Within r²SCAN, a vacancy of Sb in zinc-blende GaSb (F-43m) (charge +1) (remark: such values missed their lab check, which had only other elements; one k-point can split like atoms by about 0.3 eV) is found to have an initial-state Ga 2p binding-energy shift from the perfect crystal (mean over 2 atoms 2.1 Å from the defect's centre) of 0.51 eV, an initial-state Ga 2p binding-energy shift from the perfect crystal (one atom 3.1 Å from the defect's centre) of 0.72 eV, an initial-state Ga 2p binding-energy shift from the perfect crystal (one atom 3.2 Å from the defect's centre) of 0.80 eV, an initial-state Sb 3d binding-energy shift from the perfect crystal (mean over 2 atoms 4.0 Å from the defect's centre) of 0.17 eV, an initial-state Sb 3d binding-energy shift from the perfect crystal (mean over 4 atoms 4.3 Å from the defect's centre) of 0.06 eV and an initial-state Sb 3d binding-energy shift from the perfect crystal (mean over 6 atoms 4.4 Å from the defect's centre) of 0.28 eV.